First-principles data

rhombohedral AuGeP (space group R3m, rhombohedral) / AFQMC on cohesion (with the RPA's size correction) / auxiliary-field QMC cohesive energy E_coh 3.79 eV/atom / proportion of the cohesion energy arising from correlation effects 54 %
tetragonal Be4SiO3N2 (space group I-4m2, tetragonal) / AFQMC on cohesion (with the RPA's size correction) / auxiliary-field QMC cohesive energy E_coh 6.02 eV/atom / proportion of the cohesion energy arising from correlation effects 27 %
hexagonal beryllium aluminum nitride (Be3AlN3) (space group P6_3/mmc, hexagonal) / AFQMC on cohesion (with the RPA's size correction) / auxiliary-field QMC cohesive energy E_coh 5.38 eV/atom / proportion of the cohesion energy arising from correlation effects 32 %
tetragonal Cu2GaBS4 (space group I-42m, tetragonal) / AFQMC on cohesion (with the RPA's size correction) / auxiliary-field QMC cohesive energy E_coh 4.13 eV/atom / proportion of the cohesion energy arising from correlation effects 45 %
orthorhombic yttrium aluminum oxide (YAlO3) (space group Imma, orthorhombic) / AFQMC on cohesion (with the RPA's size correction) / auxiliary-field QMC cohesive energy E_coh 6.90 eV/atom / proportion of the cohesion energy arising from correlation effects 29 %
rhombohedral BeAlAsTe (space group R3m, rhombohedral) / AFQMC on cohesion (with the RPA's size correction) / auxiliary-field QMC cohesive energy E_coh 3.69 eV/atom / proportion of the cohesion energy arising from correlation effects 38 %
monoclinic GeSiON2 (space group Cm, monoclinic) / AFQMC on cohesion (with the RPA's size correction) / auxiliary-field QMC cohesive energy E_coh 5.50 eV/atom / proportion of the cohesion energy arising from correlation effects 39 %
cubic SrSiO3 (space group Pm-3m, cubic) / AFQMC on cohesion (with the RPA's size correction) / auxiliary-field QMC cohesive energy E_coh 5.97 eV/atom / proportion of the cohesion energy arising from correlation effects 35 %
β-Be3N2 / AFQMC on cohesion (with the RPA's size correction) / auxiliary-field QMC cohesive energy E_coh 5.25 eV/atom / proportion of the cohesion energy arising from correlation effects 30 %
tetragonal sodium lithium sulfide (NaLiS) (space group P4/nmm, tetragonal) / AFQMC on cohesion (with the RPA's size correction) / auxiliary-field QMC cohesive energy E_coh 3.34 eV/atom / proportion of the cohesion energy arising from correlation effects 31 %
trigonal BeScON (space group P3m1, trigonal) / AFQMC on cohesion (with the RPA's size correction) / auxiliary-field QMC cohesive energy E_coh 6.14 eV/atom / proportion of the cohesion energy arising from correlation effects 32 %
monoclinic GaAlO3 (space group C2/m, monoclinic) / AFQMC on cohesion (with the RPA's size correction) / auxiliary-field QMC cohesive energy E_coh 5.69 eV/atom / proportion of the cohesion energy arising from correlation effects 33 %